* Ta4WPd3Se [P4/nmm]: a calculation of the electrons' pair interaction (RPA screening on LDA's bands, with Morel-Anderson retardation) effective Coulomb repulsion μ* at a phonon energy scale of 25 meV 0.08
* CoSn(20-21) surface [P6/mmm]: DFT (r2SCAN) surface energy 1.18 J m⁻²